Simulation summary

[r2SCAN] potassium dihydrogen vanadate (space group Fdd2, no. 43): electron self-trapping energy = 1.39 eV, electron polaron level below the CBM = 3.48 eV, depth of the self-trapped electron level on V = 3.48 eV
[r2SCAN+rVV10] sodium bismuth oxide NaBiO2 (space group C2/c, no. 15) (remark: no self-trapped carrier was found): electron self-trapping energy = 0.00 eV